Simulation summary

Calculations on Sb2SO6 (#15) with HSE06 hybrid DFT (remark: doubtful) yield a hole eff. mass (directional harmonic avg.) of 1.147 m_0. Calculations on AlAsO4 (#65) with r2SCAN meta-GGA yield a hole eff. mass (directional harmonic avg.) of 1.278 m_0. With DFT-LDA, we obtain for AgAlSnS4 (#82) a hole eff. mass (directional harmonic avg.) of 1.645 m_0. Calculations on K2HfBr6 (#12) with DFT-LDA (remark: doubtful) yield a hole eff. mass (directional harmonic avg.) of 1.463 m_0. With TASK, we obtain for ordered Ba0.75Ca0.25Se (#123) a hole eff. mass (directional harmonic avg.) of 0.636 m_0. With r2SCAN meta-GGA, we obtain for Cs2TeCl4I2 (#87) a hole eff. mass (directional harmonic avg.) of 2.013 m_0. Calculations on Ra2ZnTeO6 (#225) with HISS (remark: doubtful) yield a hole eff. mass (directional harmonic avg.) of 2.391 m_0. With DFT (PBEsol), we obtain for Li2MgGeSe4 (#82) a hole eff. mass (directional harmonic avg.) of 0.512 m_0, a G_H of 12.60 GPa, a Hill Young's modulus E_H of 33.68 GPa, an elastic stiffness coefficient c11 of 45.48 GPa, an elastic stiffness coefficient c12 of 25.15 GPa and an elastic stiffness coefficient c13 of 30.92 GPa. With DFT (PBEsol), we obtain for Li2GeSe3 (Imm2) a hole eff. mass (directional harmonic avg.) of 0.901 m_0. With r2SCAN meta-GGA, we obtain for Na2CdGeTe2Se2 (C2) a hole eff. mass (directional harmonic avg.) of 1.467 m_0. With DFT-LDA, we obtain for Mg3BN3 (#123) (remark: doubtful: the gap is so narrow that the bands may be inverted) a hole eff. mass (directional harmonic avg.) of 0.749 m_0. Calculations on PbTi2SnO6 (#160) with DFT (PBEsol) yield a hole eff. mass (directional harmonic avg.) of 0.588 m_0. With r2SCAN meta-GGA, we obtain for CaZrH6 (#225) a hole eff. mass (directional harmonic avg.) of 0.935 m_0. With r2SCAN meta-GGA, we obtain for ordered Au2ZrSe1.5S1.5 (#8) (remark: doubtful) a hole eff. mass (directional harmonic avg.) of 0.791 m_0. With rev-vdW-DF2, we obtain for Li2CaBr4 (#12) a hole eff. mass (directional harmonic avg.) of 1.006 m_0. With TASK, we obtain for SrZrO2Se (#99) (remark: doubtful) a hole eff. mass (directional harmonic avg.) of 1.051 m_0. Calculations on YScInN3 (#156) with DFT-LDA (remark: doubtful) yield a hole eff. mass (directional harmonic avg.) of 0.413 m_0. Calculations on SrCaAl4O8 (F-43m) with DFT (PBEsol) yield a hole eff. mass (directional harmonic avg.) of 2.404 m_0, a G_H of 40.79 GPa, a Hill Young's modulus E_H of 113.0 GPa, an elastic stiffness coefficient c11 of 185.8 GPa and an elastic stiffness coefficient c12 of 152.6 GPa. With SCAN+rVV10, we obtain for K2YO6Br (#225) (remark: doubtful) a hole eff. mass (directional harmonic avg.) of 1.840 m_0. Calculations on K2ScInO4 (#10) with r2SCAN meta-GGA (remark: doubtful) yield a hole eff. mass (directional harmonic avg.) of 1.304 m_0. Calculations on CsRbTe2 (Pmc21) with DFT-LDA (remark: doubtful: it relaxed to a cell whose proportions differ from the given one's by over 8%) yield a hole eff. mass (directional harmonic avg.) of 0.456 m_0, a G_H of 7.74 GPa, a Hill Young's modulus E_H of 20.61 GPa, a highest Gamma-point phonon wavenumber of the calculated cell of 117.2 cm⁻¹, an enthalpy of mixing ΔH_mix from the Pbam end members CsTe and RbTe of 3.829 meV/atom and a Voigt-Reuss-Hill Poisson ratio ν_VRH of 0.332. Calculations on ordered Cd0.75Zn0.25S0.75Te0.25 (#6) with MN15-L yield a hole eff. mass (directional harmonic avg.) of 0.346 m_0. With TM, we obtain for LuScIn2N4 (Cmmm) (remark: doubtful: the gap is so narrow that the bands may be inverted) a hole eff. mass (directional harmonic avg.) of 0.511 m_0. Calculations on Ba3SSe2 (Immm) with DFT-LDA yield a hole eff. mass (directional harmonic avg.) of 0.445 m_0.